crystal	symmetry	theory	volume per atom [Å³ per atom]
TlPbGaF₆	P3	PET-MAD-S 1.6 (machine-learned potential)	15.6